Compound; Space group; System; Method; Remark; Result
Pd2AgZn6; P-62m; (10-10) surface, 12.8 Å film; HSE; -; electronic DOS in a window of about ±0.2 eV centered on the Fermi energy 0.271 states/eV per atom
Sc2Cu2Sn; Cmmm; (110) surface, 11.8 Å film; HISS; -; electronic DOS in a window of about ±0.2 eV centered on the Fermi energy 0.522 states/eV per atom
hexagonal Hf₃O; P6₃22, No. 182; (11-20)-oriented surface, 13.8 Å thin film; GGA-PBEsol; -; electronic DOS in a window of about ±0.2 eV centered on the Fermi energy 0.708 states/eV per atom
trigonal Mg₆Pd₂Cu; P-3m1, No. 164; (11-20)-oriented surface, 9.1 Å thin film; vdW-DF3-opt2; doubtful; electronic DOS in a window of about ±0.2 eV centered on the Fermi energy 0.392 states/eV per atom
cubic Sc₂RuNi; Fm-3m, No. 225; (110)-oriented surface, 4.4 Å thin film; r2SCAN+rVV10; doubtful; electronic DOS in a window of about ±0.2 eV centered on the Fermi energy 0.589 states/eV per atom
hexagonal MnFe; P-6m2, No. 187; (11-20)-oriented surface, 7.3 Å thin film; N12; doubtful; "electronic DOS in a window of about ±0.2 eV centered on the Fermi energy 1.266 states/eV per atom; spin polarization near the Fermi level 9.54 %; largest atomic spin magnetic moment 2.771 μ_B"
orthorhombic LaNiGe₂; Cmcm, No. 63; (001)-oriented surface, 6.3 Å thin film; DFT-LDA; -; electronic DOS in a window of about ±0.2 eV centered on the Fermi energy 0.832 states/eV per atom
monoclinic Sn₃AsTe₂; C2/m, No. 12; (001)-oriented surface, 19.7 Å thin film; r²SCAN; -; electronic DOS in a window of about ±0.2 eV centered on the Fermi energy 0.389 states/eV per atom
tetragonal TaNbCrRu; P4mm, No. 99; (110)-oriented surface, 4.4 Å thin film; r²SCAN; -; "electronic DOS in a window of about ±0.2 eV centered on the Fermi energy 0.949 states/eV per atom; spin polarization near the Fermi level -43.05 %; largest atomic spin magnetic moment 2.487 μ_B"
orthorhombic ZrInSn; Cmcm, No. 63; -; DFT-LDA; -; electronic DOS in a window of about ±0.2 eV centered on the Fermi energy 0.521 states/eV per atom
tetragonal CaMgIn; P4/nmm, No. 129; (100)-oriented surface, 4.4 Å thin film; r2SCAN+SOC; -; electronic DOS in a window of about ±0.2 eV centered on the Fermi energy 0.703 states/eV per atom
monoclinic ScHf₂Zn₉; C2/m, No. 12; (100)-oriented surface, 12.5 Å thin film; r2SCAN+SOC; -; electronic DOS in a window of about ±0.2 eV centered on the Fermi energy 0.579 states/eV per atom
tetragonal MnCo₅; P4/mmm, No. 123; (101)-oriented surface, 7.1 Å thin film; r²SCAN; -; "electronic DOS in a window of about ±0.2 eV centered on the Fermi energy 0.907 states/eV per atom; spin polarization near the Fermi level -60.34 %; largest atomic spin magnetic moment 3.469 μ_B"
MgYPt2; Fm-3m; (110) surface, 7.0 Å film; GGA-PBEsol; doubtful; electronic DOS in a window of about ±0.2 eV centered on the Fermi energy 0.296 states/eV per atom
CdSnAsSb; R3m; -; r2SCAN+SOC; -; electronic DOS in a window of about ±0.2 eV centered on the Fermi energy 0.039 states/eV per atom
MnNi5; -; (10-10) film, about 7 Å thick ({11-20} on the underlying hexagonal axes), with Co for the outermost Ni; HSE; -; "electronic DOS in a window of about ±0.2 eV centered on the Fermi energy 0.275 states/eV per atom; spin polarization near the Fermi level -24.85 %; largest atomic spin magnetic moment 3.818 μ_B"
tetragonal CrCu₈; I4/mmm, No. 139; (100)-oriented surface, 7.6 Å thin film; r²SCAN; doubtful; "electronic DOS in a window of about ±0.2 eV centered on the Fermi energy 0.417 states/eV per atom; spin polarization near the Fermi level 0.61 %"
tetragonal Al₈Si; I4/mmm, No. 139; -; HSE12; doubtful; electronic DOS in a window of about ±0.2 eV centered on the Fermi energy 0.351 states/eV per atom
Co₂Pt₂NiAl; -; (110) thin film, approx. thickness 8 Å, Cu instead of the outermost Al; r²SCAN; -; "electronic DOS in a window of about ±0.2 eV centered on the Fermi energy 0.827 states/eV per atom; spin polarization near the Fermi level -36.11 %; largest atomic spin magnetic moment 2.247 μ_B"
hexagonal HfTiSi; P-62m, No. 189; -; rev-vdW-DF2; -; electronic DOS in a window of about ±0.2 eV centered on the Fermi energy 0.528 states/eV per atom
orthorhombic HfCrSi; Pnma, No. 62; (010)-oriented surface, 3.4 Å thin film; GGA-PBEsol; -; electronic DOS in a window of about ±0.2 eV centered on the Fermi energy 0.683 states/eV per atom
rhombohedral Sc₄Ag₂ZnGa; R-3m, No. 166; -; SOGGA; -; electronic DOS in a window of about ±0.2 eV centered on the Fermi energy 0.897 states/eV per atom
Sc₆Sn₂O; -; (0001) thin film, about 10 Å thick, orientation given in the ordered crystal's axes, with yttrium in place of the outermost scandium; optB88-vdW; -; electronic DOS in a window of about ±0.2 eV centered on the Fermi energy 1.296 states/eV per atom
orthorhombic TiAl₂; Pmmn, No. 59; (010)-oriented surface, 5.6 Å thin film; SG4; -; electronic DOS in a window of about ±0.2 eV centered on the Fermi energy 0.970 states/eV per atom